Calculated properties

crystal	symmetry	system	theory	remark	result
gallium arsenide GaAs	F-43m, no. 216	ordered alloy formed by replacing 1 out of every 8 Ga atoms with Al, electrically neutral F-43m cell of Ga7AlAs8, shear loading along [11-2] on (111), fully relaxed apart from the imposed shear	PBEsol	-	true shear stress at a shear strain of 21% 4.69 GPa; true shear stress at a shear strain of 24.5% 4.92 GPa; true shear stress at a shear strain of 28% 5.00 GPa; true shear stress at a shear strain of 31.5% 4.87 GPa
solid Al(C13H25N2)(C4H9)2 (C13H25N2 has SMILES CC(=CC(C)=NC(C)(C)C)[N-]C(C)(C)C, C4H9 has SMILES [CH2-]C(C)C)	-	crystal of discrete molecules packed in P21/c, 4 f.u. in the primitive cell	rev-vdW-DF2	-	average Al-N bond distance 1.961 Å; average Al-C bond distance 2.015 Å; shortest intermolecular C···H distance 2.61 Å; nearest H–H distance between neighbouring molecules 2.16 Å; nearest C–C distance between neighbouring molecules 3.49 Å
unsupported 6-cation-layer (001) slab cleaved from ferroelectric o-ZrO2 (Pca21)	-	c as the polar axis, biaxial strain of -1.5%, OH⁻/H⁺ adsorbed on the positive/negative polar surfaces, 1 each per 26 Å²	one-shot HSE06 on r2SCAN+rVV10 orbitals and geometries	not checked against measurements; rough, as the bare film leaves this phase	H2O adsorption energy per pair of charges placed on the faces, relative to the clean slab (negative if exothermic) -0.115 eV
hafnium zirconium oxide HfZrO4	Pc, no. 7	F-F pair (F_{O}–F_{O}), polar orthorhombic phase, Hf and Zr in alternate (001) planes, charge +1, spin 1/2, on the O site with 1 Hf and 2 Zr at a mean 2.11 Å and the O site with 2 Hf and 1 Zr at a mean 2.11 Å, about C1 symmetry, nucleus: Zr with 5 O at 2.13 to 2.22 Å and 2 F at 2.18 to 2.33 Å, with the most spin	HSE06	hardly checked against measurements for such a metal; this charge is never the stable one; the orbital term is left out, and may be large; the isotropic part lacks core polarization	axial hyperfine parameter b of ⁹¹Zr (defined by A∥ = a + 2b) -22.6 MHz